DFT results

PET-OMat-S+D3(BJ) (machine-learned potential) predicts that ZrSn2S5Se (space group Cm) has a lowest ω_opt(Γ) (< 0 if imaginary) of 34.96 cm-1.